Computed values

r2SCAN+U+rVV10 run on KLiMnI₄ in I4̄ finished: magnitude of the Li quadrupole coupling constant = 0.031 MHz, max. NQR freq. (Li) = 0.016 MHz, Mn-site V_zz = 7.28 ×10²¹ V/m², (V_xx − V_yy)/V_zz at the Mn site = 0.00, magnitude of the Mn quadrupole coupling constant = 58.1 MHz, max. NQR freq. (Mn) = 17.4 MHz